Calculated properties

Crystal & Symmetry & Case & Method & Quadrupole coupling eQVzz/h of ²⁷Al [MHz] & Net spin on the atom (in its Voronoi cell) [electrons] \\
\hline
wurtzite AlN & P6_3mc, no. 186 & V_N-Hf_Al pair, charge -1, spin 1/2, about C1 symmetry, nucleus: Al with 4 N at 1.87 to 1.90 Å, 5.28 Å from the atom with the most spin & DD-PBE0 on HSE06 geometries & 2.17 & 0.010 \\